1. chalcopyrite CdP2Si: PBEsol, with HSE06's band energies acoustic phonon contribution to electron resistivity (to the nearest 5%) 20 %, electron momentum relaxation time 100 fs, μ_e (best axis, full e–ph matrix elements) 600 cm²/Vs, thermopower magnitude at an electron density of 10¹⁸ cm⁻³ from the same model 320 μV K⁻¹, conduction-band density-of-states mass from the HSE06 band structure 0.36 m_0, ab-plane electron mobility μ_e for tetragonal, trigonal or hexagonal symmetry 600 cm²/Vs
2. Ag2S3Te [Cc]: r2SCAN+rVV10 bulk modulus B_0 31 GPa